At the r²SCAN level, Pd3Rh3Ta2 in Pmmm shows a density of 13.89 g/cm3, a ΔE vs. competing phases of 23 meV per atom, a cohesive energy of the solid of 6.08 eV per atom and a DOS at EF of 0.46 per eV per atom. At the r2SCAN+rVV10 level, Ga2Ag2TeSe3 in C2 shows a density of 5.79 g/cm3, a ΔE vs. competing phases of 12 meV per atom and a cohesive energy of the solid of 3.33 eV per atom.